{"formula": "bare Ru(0001)", "case": "reaction [C2H5O]* + MoO2Cl2 → Cl* + [C2H5O]MoO2Cl* at a full inhibitor layer of ethanol (bound by EtOH → C2H5O* + ½ H2; 5.7 per nm²), less one molecule per cell,, 1.57 nm² cell, gas at 10 Pa", "xc": "transition-state theory on r2SCAN+rVV10", "remark": "not checked against measurements; the adsorbed precursor is ionized, so this holds only at about one per cell; with estimated vibrations", "log10(r_fwd / s⁻¹) per site at 400 °C, reverse reaction neglected": 4.2}